DFT-PBE run on tetragonal BaO2 in I4/mmm, (001) surface, 13.7 Å film finished: valence band maximum below the vacuum level = 4.42 eV
MACE-MPA-0+D3(BJ) (machine-learned potential) run on tetragonal Hf1 O8 Ti1 Zr2 in I-4, No. 82, neutral Zr vacancy defect (VZr) (8-fold site), 24-atom cell, from the pure elements finished: formation enthalpy = 16.07 eV
PBE+D3(BJ) run on tetragonal Au1 S2 Sb1 in P4mm, No. 99 finished: lattice parameter a = 4.888 Å, length of lattice vector c = 3.603 Å, theoretical density = 7.384 g/cm³, mean nearest-neighbour distance = 2.512 Å, average spacing between neighboring layers = 3.603 Å
DFT-PBE run on cubic Ag1 Sn2 in Fm-3m, No. 225, neutral Sn vacancy defect (VSn), 24-atom cell finished: avg. 1NN radial relaxation around the defect (+ outward, − inward) = -0.009 Å, maximum change in position of a host atom = 0.103 Å
DFT (LDA) run on tetragonal Al1 In2 N1 Sb2 in I-4m2, No. 119, (100) surface, 8.2 Å film finished: work function φ = 4.42 eV
PBE+D3(BJ) run on monoclinic Mo1 S4 Sn1 in Cm, No. 8, two-dimensional structure, 1 layer finished: energy of cleavage = 0.47 J/m²
r2SCAN+D3(BJ) run on trigonal Ga1 In1 Se2 in P-3m1, No. 164, two-dimensional structure, 2 layers finished: mean nearest-neighbour distance = 2.555 Å, height difference Δz between the highest and lowest atoms = 13.34 Å, average spacing between neighboring layers = 8.384 Å
r2SCAN+rVV10 run on L12 Ni3Pt in Pm-3m, No. 221 (remark: doubtful: the average over energy may be far from the value at the Fermi level itself, and can even change the other way) finished: near-Fermi-level density of states (DOS, window half-width ≈ 0.4 eV) = 1.133 states/eV per atom
rev-vdW-DF2 run on WMoS2Te2 in Cm, sheet, 3 layers finished: electron affinity = 4.10 eV
vdW-DF-cx run on rhombohedral B2 N1 P1 in R3m, No. 160, (11-20) surface, 8.7 Å film finished: valence band maximum below the vacuum level = 4.86 eV
DFT-PBE run on orthorhombic O5 Ta2 in Cmmm, No. 65, under +1.5% of biaxial strain in the (001) plane finished: lattice parameter a = 3.929 Å, cell length b = 13.35 Å, length of lattice vector c = 3.879 Å
DFT-PBE run on trigonal C1 Ge1 Si2 in P3m1, No. 156, (11-20) surface, 8.6 Å film finished: electron affinity = 4.37 eV